According to r2SCAN+rVV10, the Pt(100)/NaBr(100) interface (remark: this method failed a lab check: work of separation) has a work of separation W_sep of 0.698 J/m2.

At the r2SCAN+rVV10 level, the β-W(100)/Co₂Si(100) interface shows a work of separation W_sep of 5.77 J/m2, a shortest interatomic distance across the interface of 2.35 Å and a contact potential difference Φ(film) − Φ(substrate) of 0.342 eV.

At the r2SCAN+rVV10 level, P63/mmc Mg(0001) on P6/mmm TaB2(0001), fit 2 shows a work of separation W_sep of 3.29 J/m2, a shortest interatomic distance across the interface of 3.02 Å and a contact potential difference Φ(film) − Φ(substrate) of -1.03 eV.

At the r2SCAN+rVV10 level, the KF(100)/MgSe(100) interface, lattice match 2 shows a work of separation W_sep of 0.376 J/m2, a shortest interatomic distance across the interface of 1.95 Å and an interface dipole potential step ΔV of -2.86 eV.

According to r2SCAN+rVV10, I-42d ZnGeP2(110) on Pna21 CdP2(110), fit 3 has a work of separation W_sep of 1.05 J/m2, a shortest interatomic distance across the interface of 2.21 Å and an interface dipole potential step ΔV of 1.02 eV.

At the r2SCAN+rVV10 level, Cmcm SrSn(010) on Fm-3m SrO(100) (remark: this method failed a lab check: work of separation) shows a work of separation W_sep of 0.480 J/m2.

According to r2SCAN+rVV10, the Ir(100)/WP₂(021) interface has a work of separation W_sep of 4.05 J/m2, a shortest interatomic distance across the interface of 2.21 Å and a contact potential difference Φ(film) − Φ(substrate) of 0.160 eV.

At the r2SCAN+rVV10 level, I41/amd YVO4(100) on P63/mmc GaS(0001) shows a work of separation W_sep of 0.319 J/m2, a shortest interatomic distance across the interface of 2.95 Å and an interface dipole potential step ΔV of 0.112 eV.

According to r2SCAN+rVV10, Fm-3m SrF2(111) on P-3m1 CaZn2P2(0001) has a work of separation W_sep of 0.841 J/m2, a shortest interatomic distance across the interface of 2.15 Å and an interface dipole potential step ΔV of -1.30 eV.

At the r2SCAN+rVV10 level, Fm-3m MgS(100) on P21/c La2Si2O7(011) shows a work of separation W_sep of 0.816 J/m2, a shortest interatomic distance across the interface of 2.06 Å and an interface dipole potential step ΔV of 3.03 eV.

According to r2SCAN+rVV10, the Li(100)/Fe₃Al₂Si₄(010) interface has a work of separation W_sep of 2.28 J/m2, a shortest interatomic distance across the interface of 2.38 Å and a contact potential difference Φ(film) − Φ(substrate) of -2.07 eV.

At the r2SCAN+rVV10 level, I4/mmm SnF4(001) on Fdd2 PtF4(010), fit 2 shows a work of separation W_sep of 0.253 J/m2, a shortest interatomic distance across the interface of 2.00 Å and an interface dipole potential step ΔV of -0.912 eV.

According to r2SCAN+rVV10, the KMgF₃(110)/Sr₂Nb₂O₇(010) interface has a work of separation W_sep of 0.811 J/m2, a shortest interatomic distance across the interface of 2.39 Å and an interface dipole potential step ΔV of -0.324 eV.

According to r2SCAN+rVV10, the Rh(100)/Ir(100) interface, lattice match 3 has a work of separation W_sep of 6.70 J/m2, a shortest interatomic distance across the interface of 2.70 Å and a contact potential difference Φ(film) − Φ(substrate) of -0.543 eV.

According to r2SCAN+rVV10, Fm-3m NaBr(100) on Pmn21 Ag3PS4(100) has a work of separation W_sep of 0.276 J/m2, a shortest interatomic distance across the interface of 2.68 Å and an interface dipole potential step ΔV of -0.670 eV.

According to r2SCAN+rVV10, the MgCl₂(0001)/MnPS₃(001) interface has a work of separation W_sep of 0.235 J/m2, a shortest interatomic distance across the interface of 3.75 Å and an interface dipole potential step ΔV of -0.0394 eV.

According to r2SCAN+rVV10, the InGaO₃(112̄0)/cubic GeTe(100) interface has a work of separation W_sep of 1.01 J/m2, a shortest interatomic distance across the interface of 2.04 Å and an interface dipole potential step ΔV of -0.633 eV.

According to r2SCAN+rVV10, P-31m BaSb2O6(11-20) on R-3m MgB9N(0001) has a work of separation W_sep of 3.27 J/m2, a shortest interatomic distance across the interface of 1.42 Å and an interface dipole potential step ΔV of -0.520 eV.

According to r2SCAN+rVV10, I-42d ZnGeP2(110) on P-4m2 Si3Ge(112) [diamond structure (110)] has a work of separation W_sep of 2.63 J/m2, a shortest interatomic distance across the interface of 2.26 Å and an interface dipole potential step ΔV of 0.00506 eV.

At the r2SCAN+rVV10 level, the Y₃TaO₇(010)/BiGaO₃(001) interface shows a work of separation W_sep of 1.20 J/m2, a shortest interatomic distance across the interface of 1.85 Å and an interface dipole potential step ΔV of -0.642 eV.

According to r2SCAN+rVV10, the PbS(100)/ScF₃(100) interface has a work of separation W_sep of 0.443 J/m2, a shortest interatomic distance across the interface of 2.44 Å and an interface dipole potential step ΔV of -2.12 eV.

According to r2SCAN+rVV10, the Ir(100)/Mo(100) interface, lattice match 3 has a work of separation W_sep of 5.84 J/m2, a shortest interatomic distance across the interface of 2.44 Å and a contact potential difference Φ(film) − Φ(substrate) of 1.65 eV.

According to r2SCAN+rVV10, the Ru(101̄1)/AlInN₂(010) [wurtzite (10-10)] interface (remark: this method failed a lab check: work of separation) has a work of separation W_sep of 2.85 J/m2.

At the r2SCAN+rVV10 level, P63/mmc Ti(10-10) on P4/nmm LaOCl(001) (remark: this method failed a lab check: work of separation) shows a work of separation W_sep of 0.899 J/m2.

At the r2SCAN+rVV10 level, tetragonal zirconia-type HfO₂(001) with a Ni(001) overlayer (remark: this method failed a lab check: a work of adhesion's change between two substrates) shows a work of separation W_sep of 1.60 J/m2, a work of adhesion (limited to the metal's work of cohesion) of 1.60 J/m2 and a contact angle θ of 117 degrees.

At the r2SCAN+rVV10 level, P4/ncc Sr3SiO5(101) on R-3m Bi2Se3(0001) shows a work of separation W_sep of 0.730 J/m2, a shortest interatomic distance across the interface of 2.05 Å and an interface dipole potential step ΔV of -1.33 eV.

According to r2SCAN+rVV10, Fm-3m CaS(100) on F-43m SiGe(110) has a work of separation W_sep of 0.493 J/m2, a shortest interatomic distance across the interface of 2.29 Å and an interface dipole potential step ΔV of -2.03 eV.

At the r2SCAN+rVV10 level, the V₂O₅(001)/Cs₂SnCl₆(111) interface shows a work of separation W_sep of 0.177 J/m2, a shortest interatomic distance across the interface of 3.21 Å and an interface dipole potential step ΔV of 0.390 eV.

According to r2SCAN+rVV10, Fm-3m Rh(100) on Fm-3m TiC(100) has a work of separation W_sep of 3.78 J/m2, a shortest interatomic distance across the interface of 2.08 Å and a contact potential difference Φ(film) − Φ(substrate) of 0.546 eV.

At the r2SCAN+rVV10 level, the hexagonal Co(0001)/Mg₄Nb₂O₉(0001) interface (remark: this method failed a lab check: work of separation) shows a work of separation W_sep of 0.846 J/m2.

According to r2SCAN+rVV10, the KYS₂(101̄4)/ZnTe(110) interface has a work of separation W_sep of 0.390 J/m2, a shortest interatomic distance across the interface of 2.38 Å and an interface dipole potential step ΔV of -1.18 eV.

At the r2SCAN+rVV10 level, the Ag₃Sn(021)/CuTe(001) interface shows a work of separation W_sep of 0.575 J/m2, a shortest interatomic distance across the interface of 2.85 Å and a contact potential difference Φ(film) − Φ(substrate) of -0.265 eV.